{"formula": "CaSnO2S", "sg": "P4mm, no. 99", "xc": "r²SCAN", "modulus of elasticity in shear [GPa]": 47.2, "E [GPa]": 122, "Poisson's ratio (μ)": 0.29, "crystal density [g/cm³]": 4.33, "bulk modulus [GPa]": 94.6, "A_U": 0.65}
{"formula": "Y3RhPt2Zn2Sn", "sg": "Amm2, no. 38", "xc": "r²SCAN", "modulus of elasticity in shear [GPa]": 34.1, "E [GPa]": 92.8, "Poisson's ratio (μ)": 0.36, "crystal density [g/cm³]": 9.28, "bulk modulus [GPa]": 111, "A_U": 0.71}
{"formula": "La2Ag4ZnGa3", "sg": "P-4m2", "xc": "r²SCAN", "modulus of elasticity in shear [GPa]": 22.0, "E [GPa]": 60.7, "Poisson's ratio (μ)": 0.38, "crystal density [g/cm³]": 7.74, "bulk modulus [GPa]": 81.7, "A_U": 1.1}
{"formula": "C18H8N2", "sg": "P2_1/c, no. 14", "xc": "r2SCAN+rVV10", "modulus of elasticity in shear [GPa]": 5.6, "E [GPa]": 14.5, "Poisson's ratio (μ)": 0.29, "crystal density [g/cm³]": 1.35, "bulk modulus [GPa]": 10.3, "A_U": 10}
{"formula": "Ba6Pd2AgAu", "sg": "R3, no. 146", "xc": "r²SCAN", "modulus of elasticity in shear [GPa]": 8.5, "E [GPa]": 22.5, "Poisson's ratio (μ)": 0.32, "crystal density [g/cm³]": 5.21, "bulk modulus [GPa]": 20.6, "A_U": 0.20}
{"formula": "Sr2ZnGe2Si", "sg": "P6_3/mmc, no. 194", "xc": "r²SCAN", "modulus of elasticity in shear [GPa]": 38.2, "E [GPa]": 92.6, "Poisson's ratio (μ)": 0.21, "crystal density [g/cm³]": 4.68, "bulk modulus [GPa]": 52.2, "A_U": 0.21}
{"formula": "Zr3Nb2Ga3", "sg": "P63/mcm", "xc": "r²SCAN", "modulus of elasticity in shear [GPa]": 80.8, "E [GPa]": 202, "Poisson's ratio (μ)": 0.25, "crystal density [g/cm³]": 7.35, "bulk modulus [GPa]": 136, "A_U": 0.03}
{"formula": "Sc3Zn", "sg": "Immm, no. 71", "xc": "r²SCAN", "modulus of elasticity in shear [GPa]": 44.8, "E [GPa]": 109, "Poisson's ratio (μ)": 0.22, "crystal density [g/cm³]": 3.86, "bulk modulus [GPa]": 64.6, "A_U": 0.56}
{"formula": "AgCu2GaS4", "sg": "Pmn21", "xc": "r²SCAN", "modulus of elasticity in shear [GPa]": 19.8, "E [GPa]": 54.7, "Poisson's ratio (μ)": 0.38, "crystal density [g/cm³]": 4.67, "bulk modulus [GPa]": 78.3, "A_U": 0.61}
{"formula": "Pd4Cu5Ge", "sg": "P-1, no. 2", "xc": "r²SCAN", "modulus of elasticity in shear [GPa]": 54.3, "E [GPa]": 147, "Poisson's ratio (μ)": 0.36, "crystal density [g/cm³]": 10.3, "bulk modulus [GPa]": 169, "A_U": 1.5}
{"formula": "TiPd5Ag2", "sg": "I4/mmm, no. 139", "xc": "r²SCAN", "modulus of elasticity in shear [GPa]": 59.2, "E [GPa]": 158, "Poisson's ratio (μ)": 0.34, "crystal density [g/cm³]": 10.7, "bulk modulus [GPa]": 160, "A_U": 0.75}
{"formula": "LaNi3Ga4", "sg": "P4/mmm, no. 123", "xc": "r²SCAN", "modulus of elasticity in shear [GPa]": 35.1, "E [GPa]": 95.1, "Poisson's ratio (μ)": 0.36, "crystal density [g/cm³]": 7.55, "bulk modulus [GPa]": 110, "A_U": 1.5}